## Si4O5N2 in the amorphous state, one CO2 molecule, most stable site in a single supercell, center 2.58 Å from the nearest unperturbed host atom, shortest guest–host distance d(C–O) = 2.68 Å, static
r2SCAN+rVV10 results
remark: a learned potential made the glass; for the intact gas, which may also react with the glass
guest harm. vib. freq. (highest, glass fixed): 2420 cm-1
harmonic wavenumber ν̃ of the 2nd highest guest mode in a rigid glass matrix: 1360 cm-1
3rd highest harmonic frequency of the guest (host atoms fixed): 630 cm-1
4th highest harmonic frequency from the guest-only partial Hessian: 620 cm-1
5th highest harmonic frequency from the guest-only partial Hessian: 190 cm-1
6th highest harmonic frequency from the guest-only partial Hessian: 160 cm-1

## the aqueous cleavage of the Si-O bond of SiH3-OSiH3 (a cluster model of hydrogen silsesquioxane) by HF with H3O⁺, 3 further explicit waters, etchant at 1 mol/L, its parts already together, associative path
ωB97M-V/C-PCM//B3LYP-D4 results
remark: this method missed its lab check
ΔG‡(25 °C, largest rise from reactants or any earlier minimum): 65.8 kJ mol⁻¹
log10 of the reaction rate per bond in 1/s from the Eyring equation at 25 °C with the preassociated etchant complex at 1 M: 1.3

## a free-standing (0001) film of 6 cation layers cut from wurtzite (P63mc) GaN, 2×2 cell, with 3 × (F⁻ added on the positive face and H⁺ added on the negative face) per 35 Å² cell
r2SCAN+rVV10 results
remark: the same calculation in HSE06 missed its lab check; sensitive to the arrangement of H; the k-mesh can miss a band edge
IE from the bulk valence band edge (P⁺ face): 7.64 eV
bulk-referenced ionization potential of the negatively polarized surface: 4.27 eV

## gaseous GeCl3(NH2), name: aminotrichlorogermane
ωB97X-D3(BJ) results
Hirshfeld charge q(Ge): 0.46 e
lowest Cl Hirshfeld atomic charge: -0.15 e
most positive stockholder (Hirshfeld) charge of any Cl atom: -0.12 e
net charge on the amido ligand from Hirshfeld population analysis: -0.06 e